crystal & space group & method & enthalpy of mixing ΔH_mix from the C2/m end members Fr₅Br₂I₃ and Fr₅Cl₂I₃ [meV/atom] \\
\hline
Fr₅BrClI₃ & No. 8 & hybrid DFT (HSE06) & 0.357 \\